| crystal | system | functional | remark | energy per unit length of a shear soliton (FK model) [eV/nm] | tensile domain wall energy (Frenkel-Kontorova model) [eV/nm] | domain wall width w$_{tensile}$ (FK model) [nm] |
|---|---|---|---|---|---|---|
| MoSSe bilayer sliding from AbA BcB to AbA CaC stacking, lower layer Se-Mo-S and upper layer S-Mo-Se from the bottom | under 1 GPa of vertical compressive stress, atomic planes lettered upward, capitals mark anions | rev-vdW-DF2 | not checked against measurements; sensitive to the choice of valence shells | 1.125 | 1.806 | 5.06 |